| Compound | Symmetry | Case | Method | Remark | Result |
|---|---|---|---|---|---|
| hydrogen-terminated silicon (110) with one hydrogen atom on every surface atom | - | band of the symmetric Mo-O stretch of O bonded to Mo (one mode per cell) at the reacting site after the step Si-H* + MoO2Cl2 → Si-MoO2Cl* + HCl, 1.3 nm² cell | DFT-PBEsol | not checked against measurements; another conformer than in r2SCAN+rVV10; a dipole slope is far from the other methods'; the product may have lower forms | infrared intensity (per cell, field normal to the surface) 14 km/mol |
| AlN(0001) surface with hydrogen adatoms | - | reaction GaCl(g) + H* → GaHCl* (insertion in a surface bond) at a surface Al atom, H on three top atoms in four, 1.00 nm² cell | r²SCAN+rVV10 | other bonds change too | Bader charge of the reacting Al atom at the transition state 1.87 e; Bader charge of the reacting H atom at the transition state -0.23 e; Bader charge of the reacting Ga atom at the transition state 0.71 e |
| (001)-oriented polar orthorhombic Hf₀.₅Zr₀.₅O₂ (space group Pca2_1) between short-circuited oxygen-terminated RuO₂(100) electrodes | - | 8 cation planes thick, ordered alloy, rutile RuO2 strained to fit the film, abrupt single-domain model, polarization counted from cubic fluorite, with 1/2 N added for each outermost cation at its top interface, polarized away from the top interface | PBEsol with a finer k-mesh on r²SCAN+rVV10 geometries | the same calculation in HSE06 missed its lab check; sensitive to spin | electron barrier (interface that the polarization points away from) 2.93 eV; electron barrier (interface that the polarization points toward) 1.72 eV; hole barrier (interface that the polarization points away from) 1.09 eV; hole barrier (interface that the polarization points toward) 2.30 eV |
| HfO₂ | Pca2₁ | Ta(Hf)–Sc(Hf) pair, charge -1, spin 1/2, about C1 symmetry, nucleus: Ta with 7 O at 1.98 to 2.33 Å, part of the defect and with the most spin | DFT-HSE06 | the electron may be partly the host's own | net spin on the atom (in its Voronoi cell) 0.712 electrons; net s spin on the atom (in its PAW sphere) 0.088 electrons; net p spin on the atom (in its PAW sphere) 0.001 electrons; net d spin on the atom (in its PAW sphere) 0.705 electrons; net f spin on the atom (in its PAW sphere) 0.001 electrons |